Calculated properties

We ran DFT (r2SCAN) on Ni2CuAg5Al2 in Pm, monoclinic and found that its total magnetic moment per atom is 0.1 μB per atom.
We ran r2SCAN+D3(BJ)-ATM on the point defect Pt_Sc in zircon-type scandium vanadate (1/6 substitution) and found that its cell spin magnetic moment is 1 μ_B and its highest spin magnetic moment among all atomic sites is 0.563 μ_B.
When the point defect In_Ga (site 3 of 3) in Ga5AlN5As in P3, trigonal (6.67% In-doped) is calculated with TASK, the lowest photon energy hν with α ≥ 10 μm⁻¹ is 4.052 eV, the reflectance (589 nm) is 18.06 %, the n(589 nm) is 2.478, the extinction coefficient at 589 nm is 0.000, the n(193 nm) is 2.657 and the extinction coefficient at 193 nm is 1.233.
We ran SG4 on ZrRhAg2 in I4/mmm, tetragonal and found that its bulk elastic modulus is 162 GPa.